crystal	symmetry	functional	softest optical mode frequency at q = 0 (negative if unstable) [cm^-1]
GaAl3N3As	Cm	SevenNet-0 (machine-learned potential)	94.32